First-principles data

DFT (r2SCAN) gives DyK3O7Si2 in #193 a distance between the nearest silicon and oxygen atoms of 1.62 angstrom, a distance between the nearest dysprosium and oxygen atoms of 2.24 angstrom and a distance between the nearest potassium and oxygen atoms of 2.75 angstrom.
DFT (r2SCAN) gives BPPd6Sr2 in #166 (remark: metallic, and in good metals electrons carry most of the heat) a bulk/shear modulus ratio of 3.72, a longitudinal elastic wave velocity (vl) of 4.38 km s⁻¹, a shear-wave speed cs of 1.95 km s⁻¹, a Debye velocity of 2.20 km s⁻¹, a Debye temperature θD of 250 K and an amorphous limit of the lattice thermal conductivity of 0.67 W/m·K.
DFT (r2SCAN) predicts that KPdCmO3 in #12 has an abs(ms) on Cm (SOC) of 6.17 Bohr magnetons.
DFT (r2SCAN) gives CuSiSr in #187 an Im ε_inter at ħω = 0.5 eV of 0.89, an Im ε_inter at ħω = 0.75 eV of 1.6, an Im ε_inter at ħω = 1 eV of 17, an Im ε_inter at ħω = 1.25 eV of 32, an Im ε_inter at ħω = 1.5 eV of 18 and an Im ε_inter at ħω = 2 eV of 6.9.
DFT (r2SCAN) gives AgF3Zn in #63 an electric field gradient Vzz at Ag of 6.52 ×10²¹ V/m², an electric field gradient asymmetry η at the silver nucleus of 0.88, an electric field gradient Vzz at Zn of -1.73 ×10²¹ V/m², an electric field gradient asymmetry η at the zinc nucleus of 0.29, a Zn quadrupolar coupling constant CQ (absolute value) of 5.10 MHz and a highest NQR transition frequency for Zn of 1.51 MHz.
r2SCAN+U+rVV10 gives Br5HgMn in #2 a distance between the nearest manganese and bromine atoms of 2.47 angstrom and a distance between the nearest mercury and bromine atoms of 2.65 angstrom.
r2SCAN+rVV10 gives I2O2Pb2Zn in #12 an electron effective mass along [010] of 0.38 m₀, an electron effective mass at 6° from c* of 0.47 m₀ and a conduction-band effective mass at 6° from the a axis of 0.53 m₀.
DFT (r2SCAN) predicts that AgF6Mg in #2 has a volume per atom of 12.4 Å^3/atom.
DFT (r2SCAN) gives V6ZnAl in Amm2 an Al quadrupolar coupling constant CQ (absolute value) of 1.20 MHz and a highest NQR transition frequency for Al of 0.358 MHz.
DFT (r2SCAN) gives AgHoS2 in #92 an ab-plane effective electron mass of 0.62 m₀ and an electron effective mass along the c axis of 0.59 m₀.
DFT (r2SCAN) gives Ca4RhZn3 in #25 a mean atoms-in-molecules (AIM) basin volume for Ca of 16.4 Å³, a mean atoms-in-molecules (AIM) basin volume for Rh of 36.2 Å³ and a mean atoms-in-molecules (AIM) basin volume for Zn of 33.0 Å³.
r2SCAN+rVV10 gives PbSe2 in Pnnm a formation enthalpy of -0.34 eV/atom.
DFT (r2SCAN) predicts that CoSiW in #62 has an electronic DOS at the Fermi energy of 0.47 per eV per atom.
r2SCAN+rVV10 predicts that As3Ge2Si in #12 has a formation enthalpy of -0.07 eV/atom.
DFT (r2SCAN) predicts that BaIr2 in #191 has an average Bader charge of Ba of 1.33 e and an average Bader charge of Ir of -0.67 e.
r2SCAN+rVV10 gives C9H14BrCl3 in #2 a volume per atom of 10.2 Å^3/atom.
hybrid DFT (HSE06) gives Cl4CsPu in #14 a calculated Eg (direct) of 3.34 eV.
DFT (r2SCAN) gives GaMn6Sn5Zr in #187 a N_4d(EF) of Zr in states/(eV·Zr atom) of 0.64, a N_3d(EF) of Mn in states/(eV·Mn atom) of 0.75, a N_4s(EF) of Ga in states/(eV·Ga atom) of 0.032, a N_4p(EF) of Ga in states/(eV·Ga atom) of 0.20, a N_5s(EF) of Sn in states/(eV·Sn atom) of 0.030 and a N_5p(EF) of Sn in states/(eV·Sn atom) of 0.25.
DFT (r2SCAN) predicts that SnTaS2 in P-6m2 has a K0 of 80 GPa.
DFT (r2SCAN) gives CeCuGe2Pd in #119 a calculated band gap Eg of 0.00 eV.
DFT (r2SCAN) predicts that CaNbO3 in #2 has an electric field gradient Vzz at Ca of 1.60 ×10²¹ V/m², an electric field gradient asymmetry η at the calcium nucleus of 0.24, a Ca quadrupolar coupling constant CQ (absolute value) of 1.58 MHz, a highest NQR transition frequency for Ca of 0.336 MHz, an electric field gradient Vzz at Nb of -3.33 ×10²¹ V/m² and an electric field gradient asymmetry η at the niobium nucleus of 0.53.
r2SCAN+U gives Li8Mn4O11 in #1 a me* of 38.00 m₀.
r2SCAN+rVV10 predicts that H8O8P2 in #56 has a formation enthalpy of -1.43 eV/atom.
DFT (r2SCAN) predicts that Sr4PbO5 in I4 has a distance between the nearest lead and oxygen atoms of 2.21 angstrom and a distance between the nearest strontium and oxygen atoms of 2.52 angstrom.